BSE on r²SCAN run on K6O2Se (P-31m, no. 162) finished: O K-edge linear dichroism = 0.55 Mb, BSE core-exciton binding energy of the first O K-edge peak = -0.1 eV
BSE on r²SCAN run on tantalum oxytrifluoride (I4/m, no. 87) finished: O K-edge linear dichroism = 3.91 Mb, BSE core-exciton binding energy of the first O K-edge peak = 1.5 eV